Na2CsNbO4 [I-42m], -2% biaxial strain in the (001) plane
functional: PET-OMAD-S (machine-learned potential)
volume: 17.4 Å³ per atom

BaHfN2 [P4/nmm]
functional: GGA-PBEsol
remark: doubtful
mean electronic relative permittivity: 7.564
long-wavelength refractive index (mean over directions): 2.750

CuZn2BS4 [I-4]
functional: GGA-PBEsol
mean electronic relative permittivity: 7.246
long-wavelength refractive index (mean over directions): 2.692

CaNi3ZnAl [P2/m], -1.5% uniaxial strain along [100], other dimensions held
functional: GGA-PBEsol
density of states within about 0.2 eV of the Fermi level: 0.557 states/eV per atom
energy relative to the unstrained cell: 1.956 meV/atom
uniaxial stress, positive in tension: -2.950 GPa

Hg4SSe2Te [R3m]
functional: AM05
formation energy: -0.18 eV per atom

YSeF [C2/m]
functional: GGA-PBEsol
calculated band gap: 1.54 eV

TaBSe [R-3m]
functional: vdW-DF2
remark: doubtful: it includes the strain energy of another functional's geometry
formation energy: -0.55 eV per atom

YC3O6H3 [R3m]
functional: GGA-PBEsol
formation energy: -1.50 eV per atom